DFT results

Within DFT-HSE06, monoclinic TlPaOBr₄ (space group #12) is found to have a computed layer band gap of 3.38 eV.
orthorhombic Te₂SO₇ (space group #31) was studied in DFT-HSE06, where its computed layer band gap equals 4.88 eV.
monoclinic LiPH₂Se₂ (space group #12) was studied in r2SCAN+rVV10, where its computed layer band gap equals 2.68 eV.
Within DFT-HSE06, monoclinic Sb₂Se₃ (space group #14) is found to have a computed layer band gap of 2.16 eV.
hexagonal VSe₂ (space group #194) was studied in DFT-HSE06, where its computed layer band gap equals 0.89 eV.
Within r2SCAN+rVV10, rhombohedral ZrHTeBr (space group #160) is found to have a computed layer band gap of 1.99 eV and a computed layer least direct gap of 2.12 eV.
CoMn2O6 (space group P-31m) was studied in DFT-HSE06, where its computed layer band gap equals 3.00 eV.
Within DFT-HSE06, monoclinic InSbS₃ (space group #12) is found to have a computed layer band gap of 1.90 eV.
orthorhombic VOBr₂ (space group #71) was studied in DFT-HSE06, where its computed layer band gap equals 1.03 eV.
Within r2SCAN+rVV10, Ba2GaAl (space group R3m) is found to have a computed layer band gap of 0.00 eV.
monoclinic MnCrCl₆ (space group #5) was studied in DFT-HSE06, where its computed layer band gap equals 1.69 eV.
Within DFT-HSE06, triclinic CdAlBr₄ (space group #2) is found to have a computed layer band gap of 3.71 eV.
AlO(OH) (space group Cmc21) was studied in DFT-HSE06, where its computed layer band gap equals 5.74 eV.
triclinic C₈H₈O₄Zn (space group #2) was studied in r2SCAN+rVV10, where its computed layer band gap equals 5.20 eV and its computed layer least direct gap equals 5.24 eV.
monoclinic Gd(NO₃)₃ (space group #14) was studied in r2SCAN+rVV10, where its computed layer band gap equals 3.87 eV and its computed layer least direct gap equals 3.88 eV.
Within DFT-HSE06, trigonal Rh₃SBr₇ (space group #156) is found to have a computed layer band gap of 2.46 eV.
BiMn2Cl8 (space group P-1) was studied in DFT-HSE06, where its computed layer band gap equals 0.57 eV.
monoclinic Na₂TcI₈ (space group #12) was studied in DFT-HSE06, where its computed layer band gap equals 1.93 eV.
Within DFT-HSE06, LiAu2F8 (space group C2/m) is found to have a computed layer band gap of 1.30 eV.
Within DFT-HSE06, monoclinic ZrS₃ (space group #11) is found to have a computed layer band gap of 2.03 eV.
Within r2SCAN+rVV10, Cu2WTe4 (space group I-42m) is found to have a computed layer band gap of 0.80 eV, a computed layer least direct gap of 1.21 eV and a computed layer band gap with spin-orbit coupling of 0.80 eV.
monoclinic MnGeO₂ (space group #4) was studied in DFT-HSE06, where its computed layer band gap equals 2.94 eV.
Within DFT-HSE06, orthorhombic YInTe₃ (space group #40) is found to have a computed layer band gap of 1.61 eV.
Within DFT-HSE06, C4H4O4Pb (space group P21/c) is found to have a computed layer band gap of 4.69 eV.
Within r2SCAN+rVV10, triclinic CuTa₂F₁₂ (space group #2) is found to have a computed layer band gap of 1.44 eV, a computed layer least direct gap within one spin of 1.44 eV and a computed layer band gap with spin-orbit coupling of 1.43 eV.
Within DFT-HSE06, orthorhombic TlTeF₅ (space group #62) is found to have a computed layer band gap of 6.00 eV.
Within DFT-HSE06, UHIBr (space group R3m) is found to have a computed layer band gap of 2.22 eV.
Within r2SCAN+rVV10, rhombohedral Sn₂TeI₂ (space group #166) is found to have a computed layer band gap of 1.30 eV and a computed layer band gap with spin-orbit coupling of 1.10 eV.
rhombohedral CaBi₂S₄ (space group #166) was studied in DFT-HSE06, where its computed layer band gap equals 2.31 eV.
monoclinic P₂TeS₈ (space group #12) was studied in DFT-HSE06, where its computed layer band gap equals 1.80 eV.
Within DFT-HSE06, monoclinic C₈H₁₂N₂NiO₄S₂ (space group #4) is found to have a computed layer band gap of 5.13 eV.
Within DFT-HSE06, BN (space group R3m) is found to have a computed layer band gap of 5.65 eV.